Simulation summary

(1 0 0) orthorhombic SrLa₃MgAlO₈ surface [Amm2, no. 38], top layer half a layer of O, then La₂MgO₂, from the bulk band edges; r2SCAN; E_vac − E_CBM: 2.70 eV
(101̄2) trigonal SrCd₂Sb₂ surface [P3̄m1, no. 164], top layer half a layer of Sr, then Cd, from the bulk band edges; HSE06; IP: 3.49 eV
orthorhombic Ag₃PS₄ [Pmn2₁, no. 31], silver interstitial (Agᵢ), under the most favorable growth conditions for the defect; r2SCAN with HSE06 band edges; defect formation energy E^f for a mid-gap Fermi level: 0.93 eV
zinc-blende Si₀.₅Ge₀.₅, germanium vacancy neighboring carbon incorporated on the silicon sublattice (VGe–CSi), modeled as an ordered alloy; HSE06 (remark: C_Si–v_Ge(-2) can rearrange into a lower defect; C_Si(0) can rearrange into a lower defect; v_Ge(-3) can rearrange into a lower defect); E_bind for Fermi level at the conduction band minimum (> 0 is attractive): 0.27 eV
(2 0 1) monoclinic AsTeSe₄ surface [C2/m, no. 12], top layer half a layer of Se, then Se and Te; r2SCAN+rVV10; E_vac − E_F: 4.80 eV
(0 1 0) orthorhombic ScTaO₄ surface [Pnc2, no. 30], top layer O, then O and ScTa, from the bulk band edges; HSE06; IP: 8.95 eV
cubic BiRhSe [P2₁3, no. 198], bromine incorporated on the selenium sublattice (BrSe), under the most favorable growth conditions for the defect; r2SCAN with HSE06 band edges (remark: further charges may be stable); defect formation energy E^f for a mid-gap Fermi level: 0.60 eV
rhombohedral ZnAlAsS [R3m, no. 160], magnesium incorporated on the aluminum sublattice (MgAl); r2SCAN with HSE06 band edges; number of singly occupied orbitals in the 0 charge state: 1; number of singly occupied orbitals in the -1 charge state: 0.00
monoclinic K₄Na₂Si₆O₁₅ [C2/c, no. 15], hydrogen interstitial (Hᵢ); r2SCAN with HSE06 band edges; (+/-) CTL above the VBM: 4.37 eV; (+/-) CTL below the CBM: 1.62 eV
monoclinic Zr₂TaSe₆ [C2/m, no. 12]; r2SCAN+rVV10; out-of-plane distance between a layer's outermost nuclei: 3.25 angstrom; monolayer strain on release from the crystal: 0.0 %; bulk layer spacing d: 6.36 angstrom; minimum interatomic separation between neighbouring layers: 3.77 angstrom
V3GaN [Cmcm], (010) surface, ending in Ga over 2 V; r2SCAN; E_vac − E_F: 4.59 eV
Ba4O3 [P-43m], (100) surface, ending in half a plane of O over 2 Ba, from the bulk band edges; r2SCAN+rVV10; E_vac − E_CBM: 2.26 eV
(0 0 1) orthorhombic MnSn₃ surface [Cmce, no. 64], top layer half a layer of Sn, then 2 Mn; r2SCAN; E_vac − E_F: 3.99 eV
(1 0 0) cubic Sc₄Ir₇Ge₆ surface [Im3̄m, no. 229], top layer half a layer of Sc₄Ir₂, then Ge; r2SCAN; half the trace of the surface stress tensor (tensile positive): 1.4 N/m
theta-Al₂O₃, hydrogen interstitial neighboring silicon incorporated on the aluminum sublattice (Hᵢ–Si_Al); r2SCAN; E_bind for Si_Al• + Hᵢ• -> (Si_Al–Hᵢ)•• (> 0 is attractive): -0.44 eV; E_bind for Si_Al• + Hᵢ′ -> (Si_Al–Hᵢ)× (> 0 is attractive): 1.06 eV
Ga3AlN4 [Pm]; r2SCAN; atomic volume: 11.1 Å³/atom